Calculated properties

At the HSE level, Hf$_{Pb}$ in lead diselenide (PbSe$_2$) [#140] (1 in 8) (remark: doubtful) shows a substitution energy E$_{sub}$ of -0.91 eV.
At the r2SCAN+D3(BJ) level, Bi$_{Se}$ (site 1 of 3) in Pt$_5$S$_5$Se$_3$Te$_2$ [#156] (1 in 9) shows a substitution energy E$_{sub}$ of 0.64 eV.
According to r²SCAN, As$_{Se}$ (site 1 of 2) in cadmium selenide (CdSe) [#59] (1 in 12) has a substitution energy E$_{sub}$ of 2.12 eV.
According to GGA-PBEsol, P$_{N}$ in Zr$_3$InN$_2$ (zirconium indium nitride) [#194] (1 in 12) has a substitution energy E$_{sub}$ of 2.19 eV.
According to r2SCAN+SOC, Cs substituting for K (12-fold site) in K8Na3Tl13 [R-3m] (1 in 8) has a substitution energy E$_{sub}$ of 0.27 eV.
At the r2SCAN+SOC level, W$_{Mo}$ (11-fold site) in intermetallic Mo$_3$Al$_8$ [#12] (1 in 9) shows a substitution energy E$_{sub}$ of 0.68 eV.
At the GGA-PBEsol level, Br$_{S}$ (site 2 of 3) in wurtz-stannite Ag$_2$CdGeS$_4$ (1 in 16) shows a substitution energy E$_{sub}$ of 0.66 eV.
According to HSE, Fe$_{Rh}$ in intermetallic V$_7$Rh [#229] (1 in 4) has a substitution energy E$_{sub}$ of 2.13 eV.
According to AM05, Sn$_{Nb}$ in palmierite-type Ba$_3$Nb$_2$O$_8$ [#166] (1 in 4) (remark: doubtful: it includes the strain energy of another functional's geometry) has a substitution energy E$_{sub}$ of 7.19 eV.
According to PET-OMat-S (machine-learned potential), S$_{Te}$ (site 2 of 4) in Pb$_5$SnTe$_6$ (lead tin telluride) [#10] (1 in 12) has a substitution energy E$_{sub}$ of -0.12 eV.
According to LDA, Sn$_{As}$ (site 2 of 2) in In$_2$Al$_3$As$_4$Sb [#119] (1 in 12) (remark: doubtful: it includes the strain energy of another functional's geometry) has a substitution energy E$_{sub}$ of 1.74 eV.
According to PET-OMAD-S (machine-learned potential), Si$_{As}$ in Ga$_4$P$_2$AsSb [#6] (1 in 4) has a substitution energy E$_{sub}$ of 1.04 eV.